{"formula": "reidite (zirconium orthosilicate)", "sg": "I4_1/a, No. 88", "xc": "r²SCAN", "density-of-states mass of the electrons [mₑ]": 18.80, "electron mass in the lightest direction [mₑ]": 5.45, "electron mass in the heaviest direction [mₑ]": 17.05, "electrons' distance to the next band at their edge [eV]": 0.19, "density-of-states mass of the holes [mₑ]": 5.60, "hole mass in the lightest direction [mₑ]": 1.63}
{"formula": "orthorhombic cesium lead triiodide", "sg": "Cmcm, No. 63", "xc": "r2SCAN+rVV10", "density-of-states mass of the electrons [mₑ]": 2.37, "electron mass in the lightest direction [mₑ]": 0.14, "electron mass in the heaviest direction [mₑ]": 11.26, "electrons' distance to the next band at their edge [eV]": 1.10, "density-of-states mass of the holes [mₑ]": 0.99, "hole mass in the lightest direction [mₑ]": 0.36}
{"formula": "alpha-titanium nitride bromide", "xc": "r2SCAN+D4", "density-of-states mass of the electrons [mₑ]": 1.26, "electrons' least distance to the next band, among the states near their edge [eV]": 1.26, "electron mass in the lightest direction [mₑ]": 0.23, "electrons' distance to the next band at their edge [eV]": 1.38, "density-of-states mass of the holes [mₑ]": 1.16, "holes' least distance to the next band, among the states near their edge [eV]": 0.17}
{"formula": "α-sodium antimony disulfide", "xc": "r2SCAN+rVV10", "density-of-states mass of the electrons [mₑ]": 1.49, "electron mass in the lightest direction [mₑ]": 0.21, "electron mass in the heaviest direction [mₑ]": 4.06, "electrons' distance to the next band at their edge [eV]": 0.14, "density-of-states mass of the holes [mₑ]": 0.38, "hole mass in the lightest direction [mₑ]": 0.23}
{"formula": "orthorhombic rubidium lead triiodide", "sg": "Cmcm, No. 63", "xc": "r2SCAN+rVV10", "density-of-states mass of the electrons [mₑ]": 1.42, "electron mass in the lightest direction [mₑ]": 0.27, "electron mass in the heaviest direction [mₑ]": 3.15, "electrons' distance to the next band at their edge [eV]": 0.22, "density-of-states mass of the holes [mₑ]": 1.23, "hole mass in the lightest direction [mₑ]": 0.44}